First-principles data

We ran PBE on lutetium fluoride (LuF₃) (P-3m1, No. 164) (-1.2% uniaxial deformation along [0001]) and found that its ΔE vs. the undeformed cell is 2.231 meV atom⁻¹ and its applied uniaxial stress (σ > 0 for tension) is -3.821 GPa.